Calculated properties

Formula, Space group, Method, Result
LaCu2GaAl intermetallic, I-4m2, DFT-r2SCAN, La-site Vzz 6.85 ×10²¹ V/m²; electric field gradient asymmetry η at the lanthanum nucleus 0.00; magnitude of the La quadrupole coupling constant 34.1 MHz; highest La NQR frequency 7.31 MHz; Cu-site Vzz -1.19 ×10²¹ V/m²; electric field gradient asymmetry η at the copper nucleus 0.80
BaAsSe3, Pna21, r2SCAN+rVV10, magnitude of the As quadrupole coupling constant 60.9 MHz; highest As NQR frequency 33.3 MHz
rubidium mercury zinc chloride (RbHgZnCl5), C2/c, r2SCAN+rVV10, Rb-site Vzz 3.09 ×10²¹ V/m²; electric field gradient asymmetry η at the rubidium nucleus 0.23; magnitude of the Rb quadrupole coupling constant 9.98 MHz; highest Rb NQR frequency 5.04 MHz; Zn-site Vzz -1.25 ×10²¹ V/m²; electric field gradient asymmetry η at the zinc nucleus 0.73
ScCu2Zn9 intermetallic, P6/mmm, DFT-r2SCAN, mean atomic volume 14 A^3/atom
In2GeTe4, I-4, r2SCAN+rVV10 shifted to the HSE06 gap, "calculated energy difference ΔE (absorption onset minus band gap) 0.62 eV; direct-transition absorption onset at α = 10 × 10⁴ cm⁻¹ 1.68 eV; linear absorption coefficient (direct transitions, 589 nm) 21 per μm; theoretical maximum power conversion efficiency of a 0.5 μm thick solar cell from direct absorption 15.9 %"
YMg11Rh intermetallic, C2/m, DFT-r2SCAN, interband imaginary permittivity ε″ at 0.5 eV 110; interband imaginary permittivity ε″ at 0.75 eV 64; interband imaginary permittivity ε″ at 1 eV 38; interband imaginary permittivity ε″ at 1.25 eV 25; interband imaginary permittivity ε″ at 1.5 eV 22; interband imaginary permittivity ε″ at 2 eV 18
manganese iron indium carbide (Mn2FeInC), P4/mmm, DFT-r2SCAN, incompressibility 130 GPa
CsLi7(P2O7)2, P-1, DFT-r2SCAN, closest P–O contact distance 1.51 Å; closest Li–O contact distance 1.87 Å; closest Cs–O contact distance 3.08 Å
K3LaP2S8, P21/c, r2SCAN+rVV10, average electron effective mass 1.50 m₀
Ba2ZnAsP, Pmmn, r2SCAN+rVV10, distance to the convex hull 33 meV atom⁻¹; atomisation energy per atom 3.66 eV atom⁻¹; density 5.02 g/cm³
rubidium thallium silver chloride (Rb3Tl3AgCl8), C2/m, r2SCAN+rVV10 shifted to the HSE06 gap, "calculated energy difference ΔE (absorption onset minus band gap) 0.03 eV; direct-transition absorption onset at α = 10 × 10⁴ cm⁻¹ 3.50 eV; linear absorption coefficient (direct transitions, 589 nm) 2.3 per μm; theoretical maximum power conversion efficiency of a 0.5 μm thick solar cell from direct absorption 16.2 %"
lithium chromium oxide (Li5CrO4), P2/m, r2SCAN+U, "electron effective mass for density of states calculations 18 m₀; Nc at 300 K 1.9e+21 cm^-3; ΔE to next CB (same spin) 0.07 eV; hole effective mass mh* 8.0 m₀; m*_DOS,h 14 m₀; valence-band effective DOS at 300 K 1.4e+21 cm^-3"